Relaxed structures from a DFT study of one Re atom on free-standing monolayer h-BN with a Stone-Wales defect

They can include metastable forms and reference structures, such as a clean host or a free molecule. Learned potentials proposed many of the starting structures, and made any amorphous part.

A slab (B36N36Re, net moment 5 μB), relaxed in r2SCAN+rVV10:
73
Lattice="14.9964 0 0 -7.4982 12.9873 0 0 0 14" pbc="T T F"
N 0.665 4.086 5.388
B 1.923 4.776 5.44
N 1.956 1.946 5.463
B 3.2 2.611 5.528
B 0.73 2.679 5.48
N 3.181 4.045 5.456
B -0.602 4.726 5.619
B 4.425 4.729 5.643
N 1.893 6.2 5.58
N -0.628 6.17 5.697
N 4.4 6.16 5.747
B 0.623 6.897 5.696
B 3.143 6.888 5.747
N 4.387 1.834 5.77
N -0.384 1.851 5.777
B 5.654 2.533 5.835
N -1.795 3.916 5.812
N 5.661 3.976 5.767
B 1.73 0.611 5.903
B 11.938 4.648 5.927
B 6.915 4.676 5.908
N -3.098 6.11 5.931
B -1.878 6.877 5.859
N -1.907 8.328 5.944
N 0.602 8.331 5.859
B -0.657 9.048 5.948
B 4.279 0.4 5.969
N 6.895 1.806 5.992
B 13.259 2.436 5.955
B 8.17 2.505 6.038
N 8.169 3.946 5.989
N 10.692 3.922 6.025
B 9.429 4.653 6.024
N 6.899 6.114 5.987
B 5.644 6.843 5.961
B 10.643 6.835 6.038
N 3.113 8.307 5.956
B 1.857 9.033 5.986
N -0.676 10.49 6.046
B 6.843 0.368 6.065
N 0.245 0.543 6.079
N 9.429 1.782 6.148
B 10.716 2.474 6.126
N 9.405 6.099 6.06
B 8.148 6.82 6.121
N -4.387 8.29 6.112
B -3.165 9.051 6.063
N -3.209 10.511 6.109
B -1.942 11.214 6.071
B 0.591 11.192 6.118
N -4.553 12.708 6.092
N -1.948 12.66 6.061
B 9.387 0.341 6.217
N 11.994 1.737 6.213
N 5.612 8.26 6.176
B 4.357 8.985 6.191
N 1.845 10.465 6.151
B -4.489 11.233 6.245
N 0.606 12.633 6.152
N 8.122 8.248 6.319
B 9.357 8.997 6.305
B 3.103 11.158 6.327
B 6.852 8.938 6.431
N 4.33 10.398 6.43
N 3.136 12.601 6.367
B 11.925 0.297 6.483
N -5.675 10.441 6.496
B 5.56 11.061 6.74
N 6.811 10.316 6.817
N 5.579 12.497 6.864
B 8.09 10.946 7.128
B 6.978 12.846 7.082
Re -6.794 12.372 8.612

A slab (B36N36Re, net moment 3 μB), relaxed in r2SCAN+rVV10:
73
Lattice="14.9964 0 0 -7.4982 12.9873 0 0 0 14" pbc="T T F"
N 6.792 10.255 5.73
B 5.544 11.001 5.808
N 4.299 10.346 5.923
B 7.944 11.075 5.949
N 5.665 12.43 5.919
B 6.84 8.858 5.951
B 7.112 12.568 6.046
N 5.587 8.184 6.095
N 8.123 8.222 6.124
B 4.335 8.923 6.109
B 3.103 11.138 6.108
B 11.984 0.275 6.151
B 9.338 9.004 6.205
N -5.725 10.482 6.177
N 3.178 12.587 6.168
B 9.421 0.329 6.333
B 8.153 6.791 6.315
N 1.844 10.452 6.268
N 0.301 0.713 6.403
N 12.037 1.73 6.371
N 9.461 1.768 6.433
B 10.746 2.463 6.439
N 6.902 6.084 6.431
N 9.414 6.087 6.411
B 5.632 6.789 6.401
B 10.642 6.84 6.438
N -4.398 8.3 6.359
N 3.098 8.267 6.383
B 1.852 9.015 6.408
B -3.171 9.061 6.427
N -3.213 10.521 6.404
N -0.673 10.491 6.431
B 0.597 11.187 6.361
B -4.484 11.271 6.377
N 0.633 12.627 6.384
B 6.869 0.362 6.522
B 8.193 2.49 6.544
N 10.712 3.915 6.506
B 9.444 4.639 6.488
N -1.913 8.335 6.54
B -0.658 9.05 6.518
B -1.936 11.222 6.453
N -1.923 12.662 6.534
N 6.917 1.797 6.626
B 13.29 2.475 6.589
N 8.187 3.931 6.552
B 6.925 4.654 6.604
B 11.947 4.66 6.605
N -3.097 6.121 6.575
B -1.878 6.887 6.647
N 0.6 8.327 6.587
N -4.504 12.724 6.58
B 4.308 0.405 6.693
N -0.326 1.946 6.718
N -1.782 3.94 6.748
N 4.394 6.129 6.684
B 3.139 6.864 6.676
B 5.67 2.522 6.809
N 5.676 3.966 6.812
N -0.626 6.185 6.84
B 0.628 6.902 6.806
N 4.407 1.833 6.949
B 4.43 4.714 6.913
N 1.897 6.205 6.943
B 1.749 0.575 6.989
B -0.588 4.748 6.969
B 3.213 2.609 7.23
B 0.768 2.722 7.22
N 3.194 4.053 7.201
B 1.939 4.797 7.192
N 0.674 4.126 7.293
N 1.969 1.96 7.406
Re -6.96 12.106 8.27

A slab (B36N36Re, net moment 5 μB), relaxed in r2SCAN+rVV10:
73
Lattice="14.9964 0 0 -7.4982 12.9873 0 0 0 14" pbc="T T F"
Re -6.789 12.381 5.391
B 8.091 10.949 6.869
B 6.979 12.849 6.921
N 5.58 12.498 7.135
N 6.811 10.318 7.175
B 5.561 11.062 7.253
B 11.925 0.297 7.517
N -5.675 10.441 7.502
B 6.852 8.938 7.558
N 4.33 10.398 7.557
N 3.136 12.601 7.629
N 8.122 8.248 7.671
B 9.357 8.997 7.689
B 3.103 11.157 7.662
B 9.387 0.341 7.78
N 11.994 1.736 7.789
N 5.612 8.26 7.807
B 4.356 8.984 7.793
N 1.845 10.464 7.836
B -4.489 11.233 7.754
N 0.606 12.633 7.844
B 6.843 0.367 7.932
N 0.245 0.542 7.928
N 9.429 1.782 7.851
B 10.716 2.473 7.874
N 9.405 6.099 7.933
B 8.147 6.82 7.869
N -4.388 8.289 7.882
B -3.165 9.051 7.931
N -3.209 10.51 7.887
N -0.676 10.49 7.945
B -1.942 11.214 7.924
B 0.591 11.192 7.873
N -4.553 12.708 7.911
N -1.948 12.659 7.937
B 4.279 0.4 8.031
N 6.895 1.806 8.005
B 13.259 2.436 8.048
B 8.17 2.505 7.959
N 8.168 3.946 8.005
N 10.691 3.922 7.973
B 9.428 4.652 7.972
N 6.898 6.114 8
B 5.644 6.843 8.023
B 10.643 6.835 7.956
N -1.908 8.327 8.047
N 3.112 8.306 8.025
B -0.658 9.048 8.041
B 1.856 9.032 7.997
B 1.73 0.61 8.102
B 11.938 4.647 8.071
B 6.915 4.676 8.083
N -3.098 6.11 8.063
B -1.879 6.877 8.133
N 0.602 8.33 8.126
N -0.385 1.85 8.228
N 4.387 1.834 8.229
B 5.654 2.533 8.161
N -1.795 3.915 8.187
N 5.661 3.976 8.224
N 4.4 6.16 8.235
B 3.142 6.888 8.235
B 4.424 4.729 8.345
N -0.627 6.17 8.294
B 0.623 6.897 8.29
B -0.602 4.726 8.376
N 1.892 6.2 8.404
N 1.956 1.946 8.54
B 3.2 2.611 8.47
B 0.73 2.679 8.522
N 3.181 4.045 8.536
N 0.666 4.086 8.609
B 1.923 4.777 8.551

A slab (B36N36Re, net moment 3 μB), relaxed in r2SCAN+rVV10:
73
Lattice="14.9964 0 0 -7.4982 12.9873 0 0 0 14" pbc="T T F"
N 3.132 8.273 5.746
N 4.394 6.111 5.837
B 3.14 6.833 5.8
N 5.644 8.267 5.847
B 1.886 9.007 5.803
B 4.385 8.979 5.792
N 1.888 6.123 5.87
B 0.638 6.848 5.912
B 5.648 6.827 5.872
N 0.633 8.291 5.857
N 4.371 10.416 5.86
N 1.884 10.454 5.853
B 0.635 11.175 5.949
B 3.137 11.169 5.923
N 5.649 3.952 6.011
B 1.898 4.693 6.046
B 4.397 4.673 5.955
B 6.903 4.668 6.029
N -0.61 6.133 6.04
N 6.9 6.109 5.979
N -1.866 8.295 6.046
B -0.616 9.013 5.959
N -0.62 10.456 5.987
N 0.644 12.616 6.028
B 6.894 0.35 6.082
B 9.394 0.347 6.112
N 6.902 1.791 6.099
B 5.647 2.513 6.092
B 8.159 2.507 6.144
N 8.154 3.948 6.128
N 3.146 3.964 6.06
N -3.103 6.12 6.142
N 9.399 6.108 6.147
B 8.148 6.828 6.087
B -1.86 6.851 6.071
B 6.887 8.979 6.063
B -1.87 11.176 6.115
N -1.856 12.619 6.132
N 3.144 12.614 6.1
N 4.393 1.8 6.194
N 9.416 1.786 6.221
B -0.6 4.705 6.232
B 9.405 4.664 6.184
B 10.643 6.838 6.16
N -4.358 8.282 6.21
N 8.143 8.268 6.167
B -3.115 9.014 6.165
N -3.124 10.459 6.227
B 5.597 11.08 6.172
B 4.401 0.357 6.261
B 3.145 2.535 6.265
N 10.657 3.944 6.296
N 0.658 4.002 6.271
B 11.9 4.679 6.256
B 9.388 8.993 6.32
N 6.862 10.398 6.26
B 11.872 0.326 6.406
B 10.674 2.499 6.37
N -1.843 3.975 6.369
B -4.37 11.177 6.45
N 5.543 12.476 6.509
N -4.334 12.633 6.492
N 11.93 1.775 6.598
N 1.912 1.858 6.615
N -5.615 10.425 6.579
B 0.694 2.64 6.74
B 13.164 2.578 6.758
B 8.048 11.03 6.849
B 1.999 0.43 6.898
N -0.545 2.135 7.289
B 6.553 12.797 7.404
N -0.503 0.944 8.051
Re -6.672 12.468 8.254

A slab (B36N36Re, net moment 3 μB), relaxed in r2SCAN+rVV10:
73
Lattice="14.9964 0 0 -7.4982 12.9873 0 0 0 14" pbc="T T F"
Re -6.675 12.462 5.748
N -0.502 0.94 5.953
B 6.551 12.794 6.597
N -0.544 2.134 6.708
B 1.998 0.43 7.098
B 13.164 2.578 7.238
B 8.045 11.03 7.159
B 0.694 2.64 7.257
N 11.93 1.775 7.399
N 1.913 1.858 7.382
N -5.616 10.426 7.419
B -4.37 11.177 7.537
N 5.542 12.475 7.493
N -4.334 12.633 7.497
B 11.872 0.326 7.592
B 10.675 2.499 7.626
N -1.843 3.976 7.623
B 4.402 0.357 7.724
B 3.145 2.535 7.734
N 10.657 3.945 7.702
N 0.658 4.002 7.723
B 11.9 4.679 7.737
B 9.387 8.993 7.681
N -3.123 10.459 7.747
N 4.394 1.8 7.8
N 9.416 1.787 7.773
B -0.6 4.705 7.757
B 9.406 4.665 7.822
N -3.103 6.121 7.845
B 10.643 6.838 7.835
N -4.358 8.282 7.78
N 8.143 8.269 7.848
B -3.114 9.014 7.812
N 6.862 10.4 7.754
B 5.597 11.081 7.836
N -1.855 12.619 7.844
B 6.894 0.35 7.898
B 9.393 0.347 7.876
N 6.902 1.792 7.893
B 5.647 2.513 7.907
B 8.16 2.508 7.853
N 8.154 3.949 7.88
N 3.146 3.964 7.942
N -0.609 6.134 7.941
N 9.399 6.108 7.861
B 8.149 6.829 7.928
B -1.86 6.851 7.907
N -1.865 8.295 7.924
B -1.869 11.176 7.855
N 0.644 12.616 7.949
N 3.143 12.615 7.894
N 5.649 3.952 7.998
B 1.899 4.693 7.95
B 6.903 4.669 7.984
N 6.901 6.11 8.041
B -0.615 9.013 8.009
B 6.888 8.98 7.953
N -0.619 10.456 7.978
B 0.635 11.174 8.023
B 4.397 4.673 8.053
N 1.889 6.123 8.122
B 0.639 6.848 8.07
B 5.648 6.827 8.145
N 0.634 8.292 8.117
N 4.37 10.417 8.146
N 1.884 10.454 8.128
B 3.137 11.169 8.07
N 4.394 6.111 8.174
B 3.14 6.833 8.2
N 5.645 8.268 8.171
B 1.886 9.007 8.181
B 4.385 8.98 8.216
N 3.132 8.273 8.252

A slab (B36N36Re, net moment 3 μB), relaxed in r2SCAN+rVV10:
73
Lattice="14.9964 0 0 -7.4982 12.9873 0 0 0 14" pbc="T T F"
N -0.575 1.98 5.757
B 0.651 2.735 5.848
N -0.15 0.588 5.874
N 0.653 4.131 6.003
N 1.849 1.938 6.052
B 13.161 2.517 6.2
B -0.623 4.762 6.205
N -1.85 3.982 6.254
B 1.911 4.764 6.293
B 1.188 0.727 6.417
B 3.111 2.54 6.418
N 3.138 3.991 6.409
N -0.616 6.178 6.441
B 11.9 4.673 6.477
N 1.902 6.179 6.522
N 11.969 1.75 6.604
B 10.688 2.477 6.65
N 10.661 3.926 6.578
B 4.385 4.684 6.622
N -3.105 6.115 6.594
B -1.867 6.864 6.598
B 0.641 6.886 6.565
N 5.623 3.938 6.699
N 8.143 3.93 6.731
B 9.402 4.643 6.687
N 4.387 6.122 6.743
B 3.146 6.865 6.734
N 4.316 1.783 6.767
N 6.87 1.783 6.834
N 9.416 1.777 6.791
B 5.601 2.493 6.761
B 8.144 2.49 6.779
B 6.885 4.648 6.754
N 6.885 6.089 6.843
N 9.393 6.087 6.765
B 10.641 6.815 6.751
N -1.862 8.294 6.764
N 0.64 8.312 6.767
B -0.614 9.022 6.822
B 6.871 0.344 6.913
B 9.409 0.341 6.916
B 5.638 6.82 6.891
B 8.14 6.8 6.894
N -4.355 8.249 6.895
N 3.139 8.292 6.925
B -3.113 8.988 6.893
B 1.891 9.021 6.91
N -0.615 10.461 6.933
N 0.64 12.62 6.943
B 4.329 0.349 7.049
B 11.953 0.334 7.005
N -3.106 10.424 7.026
N 1.892 10.46 7.016
B -1.869 11.173 6.99
B 0.64 11.179 6.966
N -1.893 12.619 6.992
N 3.171 12.618 7.042
N 8.136 8.232 7.078
N 5.632 8.25 7.082
B 9.393 8.943 7.079
B 4.386 8.989 7.102
B 3.147 11.173 7.122
B 14.516 0.018 7.178
B 6.883 8.947 7.215
B -4.343 11.112 7.246
N -5.593 10.365 7.28
N 4.378 10.423 7.258
B 5.619 11.125 7.437
N -4.341 12.557 7.437
N 5.642 12.574 7.422
N 6.869 10.368 7.48
B 8.139 11.028 7.617
Re -6.142 12.813 8.243

A slab (B36N36Re, net moment 3 μB), relaxed in r2SCAN+rVV10:
73
Lattice="14.9964 0 0 -7.4982 12.9873 0 0 0 14" pbc="T T F"
N -0.611 6.143 5.807
N -3.109 6.091 5.916
N 1.911 6.142 5.892
B -1.864 6.839 5.856
B 0.651 6.858 5.85
N -1.849 8.279 5.921
N 0.655 8.302 5.934
B -0.627 4.721 6.011
B 3.16 6.844 5.977
B 10.638 6.792 5.989
N -4.346 8.234 6.027
N 3.156 8.286 6.024
B -0.601 9.012 6.018
N 0.64 4.069 6.144
B 1.912 4.72 6.098
B 11.883 4.656 6.106
N 4.393 6.09 6.067
N 6.886 6.061 6.136
N 9.392 6.061 6.082
B 5.644 6.799 6.083
B 8.139 6.776 6.094
N 5.645 8.244 6.084
N 8.145 8.223 6.109
B -3.097 8.973 6.055
B 1.908 9.015 6.071
B 4.405 8.989 6.143
N -1.86 3.971 6.186
B 9.392 4.62 6.24
B 6.894 8.948 6.169
B 9.403 8.919 6.181
N -0.599 10.445 6.236
N 10.651 3.913 6.304
N 3.127 3.959 6.349
B 6.879 4.621 6.293
B 4.384 4.652 6.255
N -3.082 10.394 6.274
N 1.911 10.449 6.28
N 5.619 3.91 6.401
N 8.136 3.908 6.364
N 4.405 10.418 6.36
N 6.884 10.37 6.405
B -1.855 11.148 6.386
B 0.654 11.16 6.358
B 3.166 11.157 6.446
B 8.133 2.472 6.521
N -5.581 10.341 6.453
N 0.65 12.593 6.538
B 6.873 0.315 6.6
B 9.419 0.32 6.607
N 6.865 1.759 6.611
N 9.404 1.763 6.592
B 5.593 2.47 6.61
B 10.668 2.478 6.558
B -4.307 11.063 6.577
B 5.648 11.095 6.608
N -1.893 12.581 6.626
N 3.197 12.595 6.657
N 4.318 1.764 6.829
N 11.937 1.784 6.795
B 3.091 2.573 6.822
B 13.127 2.632 6.766
B 8.128 10.96 6.783
B 4.324 0.292 6.876
B 11.974 0.313 6.868
B 0.621 2.873 6.873
N -4.335 12.411 7.089
N 5.702 12.475 7.054
N 1.79 2.132 7.269
N -0.61 2.296 7.312
B 6.968 12.818 7.73
B 1.202 1.036 7.985
N -0.232 1.179 8.071
Re -5.945 12.031 8.193

A slab (B36N36Re, net moment 3 μB), relaxed in r2SCAN+rVV10:
73
Lattice="14.9964 0 0 -7.4982 12.9873 0 0 0 14" pbc="T T F"
N -4.346 8.214 5.832
B 9.397 8.929 5.802
N -5.591 10.356 5.764
B -4.339 11.098 5.808
N 5.649 8.246 5.944
N 8.143 8.213 5.878
N -1.852 8.257 5.906
B -3.104 8.958 5.853
B -0.61 8.999 5.947
B 6.908 8.962 5.923
N -3.091 10.397 5.859
N -4.359 12.533 5.898
B -1.863 6.825 6.023
B 8.141 6.777 6.017
B 10.642 6.783 5.992
N 0.646 8.286 5.955
N 3.148 8.273 5.954
B 1.899 9.003 5.983
B 4.4 8.974 5.961
N -0.611 10.442 6.02
N 6.915 10.409 6.015
B 8.199 11.131 6.04
B -1.872 11.154 6.028
N -3.101 6.077 6.096
N -0.61 6.134 6.122
N 4.395 6.096 6.14
N 6.888 6.063 6.122
N 9.394 6.056 6.086
B 3.158 6.841 6.064
B 5.649 6.804 6.053
B 0.646 6.852 6.062
N 1.895 10.444 6.082
N 4.387 10.41 6.051
B 0.637 11.158 6.144
N 1.907 6.149 6.155
B 5.639 11.083 6.192
B 3.149 11.152 6.187
N -1.899 12.594 6.239
B 4.311 0.307 6.303
B 6.88 4.628 6.312
B 9.393 4.625 6.295
N 0.629 12.592 6.32
B 6.858 0.314 6.366
B 9.387 0.315 6.437
N 8.135 3.911 6.378
N 10.652 3.913 6.438
B 4.39 4.671 6.392
B 11.893 4.657 6.36
N 3.152 12.586 6.423
Re 1.347 0.141 6.492
N 6.853 1.756 6.479
N 9.396 1.756 6.528
B 5.583 2.467 6.55
B 8.125 2.471 6.467
N 5.62 3.918 6.451
B -0.622 4.749 6.47
B 1.921 4.77 6.515
B 10.665 2.472 6.598
N -1.849 3.981 6.593
N 5.606 12.466 6.613
B 11.905 0.293 6.655
N 4.295 1.748 6.704
N 3.139 3.999 6.652
N 0.652 4.149 6.736
N 11.937 1.754 6.814
B 6.916 12.862 6.9
B 13.144 2.577 6.987
B 3.133 2.596 7.052
B 0.659 2.909 7.356
N -0.566 2.18 7.533
N 1.886 2.204 7.765
N -0.15 0.86 7.985
B 1.308 0.932 8.236

A slab (B36N36Re, net moment 3 μB), relaxed in r2SCAN+rVV10:
73
Lattice="14.9964 0 0 -7.4982 12.9873 0 0 0 14" pbc="T T F"
Re -6.144 12.815 5.754
B 8.138 11.029 6.38
N 6.869 10.369 6.521
B 5.618 11.126 6.566
N -4.342 12.557 6.555
N 5.641 12.575 6.58
N -5.593 10.364 6.709
N 4.378 10.424 6.746
B -4.342 11.111 6.743
B 14.515 0.019 6.821
B 6.883 8.947 6.783
B 4.328 0.349 6.942
N 8.137 8.232 6.913
N 5.632 8.251 6.919
B 9.394 8.942 6.908
B 4.386 8.989 6.901
B 3.147 11.173 6.881
B 11.952 0.334 6.997
N -3.105 10.423 6.959
N 1.892 10.46 6.984
B -1.869 11.172 6.997
B 0.64 11.179 7.03
N -1.893 12.619 6.998
N 3.171 12.618 6.96
B 6.871 0.344 7.079
B 9.408 0.341 7.083
B 5.638 6.82 7.107
B 8.141 6.8 7.098
N -4.354 8.248 7.09
N 3.14 8.292 7.078
B -3.112 8.987 7.093
B 1.891 9.021 7.091
N -0.615 10.461 7.058
N 0.639 12.62 7.052
N 4.315 1.783 7.225
N 6.87 1.783 7.159
N 9.415 1.777 7.208
B 5.601 2.493 7.232
B 8.144 2.49 7.217
B 6.885 4.648 7.241
N 6.886 6.089 7.152
N 9.394 6.086 7.226
B 10.642 6.814 7.239
N -1.862 8.293 7.225
N 0.641 8.312 7.231
B -0.614 9.022 7.17
N 5.623 3.938 7.295
N 8.143 3.929 7.264
B 9.402 4.643 7.307
N 4.388 6.122 7.256
B 3.147 6.866 7.268
N 11.969 1.75 7.398
B 10.688 2.477 7.35
N 10.661 3.926 7.42
B 4.385 4.684 7.376
N -3.104 6.115 7.399
B -1.866 6.863 7.395
B 0.641 6.886 7.435
B 11.9 4.672 7.522
N 1.902 6.179 7.48
B 1.188 0.729 7.58
B 3.111 2.541 7.578
N 3.139 3.991 7.589
N -0.616 6.178 7.558
N -1.85 3.982 7.748
B 1.911 4.764 7.708
B 13.161 2.516 7.803
B -0.623 4.762 7.797
N 1.85 1.939 7.946
N 0.654 4.132 8
N -0.149 0.588 8.125
N -0.574 1.979 8.246
B 0.652 2.735 8.154

A slab (B36N36Re, net moment 1 μB), relaxed in r2SCAN+rVV10:
73
Lattice="14.9964 0 0 -7.4982 12.9873 0 0 0 14" pbc="T T F"
B 1.892 0.359 5.744
B 4.39 0.36 5.72
B 6.889 0.359 5.741
N 4.39 1.803 5.73
B 3.141 2.525 5.742
B 5.64 2.525 5.74
N 3.141 3.968 5.742
N 5.64 3.968 5.741
B -0.605 4.694 5.746
B 1.892 4.69 5.743
B 4.39 4.69 5.74
B 6.888 4.69 5.741
B 9.385 4.694 5.743
B 11.888 4.695 5.749
N -3.108 6.134 5.714
N -0.608 6.134 5.718
N 1.891 6.132 5.732
N 4.39 6.132 5.743
N 6.889 6.132 5.731
N 9.388 6.134 5.717
B -1.858 6.856 5.707
B 0.642 6.855 5.722
B 3.141 6.855 5.743
B 5.639 6.855 5.743
B 8.138 6.855 5.721
B 10.638 6.856 5.707
N -4.358 8.297 5.696
N -1.859 8.297 5.695
N 0.64 8.296 5.718
N 8.14 8.296 5.719
B -3.108 9.019 5.693
B -0.609 9.018 5.706
B 1.89 9.017 5.745
B 6.89 9.017 5.746
B 9.389 9.018 5.707
N -5.606 10.46 5.714
N -3.108 10.461 5.695
N -0.61 10.46 5.712
B -4.358 11.182 5.707
B -1.859 11.182 5.705
B 0.64 11.181 5.744
B 8.14 11.181 5.747
N -4.357 12.626 5.718
N -1.859 12.626 5.716
B 9.388 0.35 5.835
B 14.388 0.35 5.839
N 1.891 1.803 5.758
N 6.889 1.803 5.755
N 9.388 1.804 5.848
B 0.643 2.525 5.789
B 8.137 2.525 5.785
B 10.63 2.538 5.844
B 13.147 2.538 5.846
N -1.857 3.974 5.768
N 0.641 3.968 5.76
N 8.139 3.968 5.756
N 10.637 3.974 5.766
N 3.14 8.296 5.759
N 5.64 8.296 5.759
B 4.39 9.02 5.788
N 1.887 10.457 5.764
N 4.39 10.459 5.846
N 6.893 10.457 5.766
B 3.136 11.181 5.839
B 5.644 11.181 5.84
N -6.854 12.624 5.763
N 0.638 12.624 5.759
N -0.608 1.804 5.851
N 3.124 12.614 5.909
N 5.656 12.614 5.911
N 11.888 1.827 5.958
B 11.888 0.338 6.159
Re 11.883 1.175 8.307

A slab (B36N36Re, net moment 1 μB), relaxed in r2SCAN+rVV10:
73
Lattice="14.9964 0 0 -7.4982 12.9873 0 0 0 14" pbc="T T F"
Re -6.794 12.37 5.388
B 8.092 10.943 6.871
B 6.979 12.844 6.919
N 5.581 12.493 7.136
N 6.812 10.313 7.18
B 5.561 11.058 7.257
B 11.926 0.293 7.518
N -5.674 10.437 7.503
B 6.853 8.934 7.565
N 4.331 10.394 7.564
N 3.137 12.597 7.632
N 8.123 8.245 7.678
B 9.358 8.993 7.692
B 3.104 11.154 7.668
B 9.388 0.337 7.782
N 11.995 1.733 7.789
N 5.613 8.256 7.817
B 4.357 8.98 7.802
N 1.846 10.461 7.843
B -4.488 11.23 7.754
N 0.607 12.629 7.847
B 6.844 0.364 7.934
N 0.246 0.54 7.923
N 9.43 1.778 7.854
B 10.717 2.47 7.876
N 9.406 6.096 7.939
B 8.148 6.816 7.876
N -4.386 8.286 7.885
B -3.164 9.047 7.934
N -3.208 10.507 7.888
N -0.675 10.486 7.949
B -1.941 11.211 7.926
B 0.592 11.188 7.878
N -4.552 12.705 7.909
N -1.947 12.656 7.938
B 4.28 0.396 8.032
N 6.896 1.802 8.009
B 13.26 2.432 8.047
B 8.171 2.501 7.963
N 8.169 3.942 8.011
N 10.693 3.918 7.976
B 9.43 4.649 7.977
N 6.9 6.11 8.009
B 5.645 6.839 8.033
B 10.644 6.831 7.96
N 3.114 8.303 8.035
B -0.656 9.044 8.045
B 1.857 9.028 8.005
B 1.731 0.607 8.099
B 11.939 4.644 8.073
B 6.916 4.672 8.091
N -3.097 6.106 8.067
B -1.877 6.873 8.137
N -1.906 8.323 8.051
N 0.603 8.326 8.132
N -0.384 1.847 8.226
N 4.388 1.83 8.231
B 5.655 2.529 8.165
N -1.794 3.912 8.188
N 5.662 3.972 8.231
N 4.401 6.156 8.246
B 3.143 6.884 8.245
N -0.626 6.166 8.298
B 0.624 6.893 8.297
B -0.601 4.722 8.379
B 4.425 4.725 8.353
N 1.893 6.196 8.412
N 1.957 1.942 8.54
B 3.201 2.607 8.473
B 0.731 2.675 8.523
N 3.182 4.041 8.542
N 0.666 4.082 8.612
B 1.924 4.773 8.557
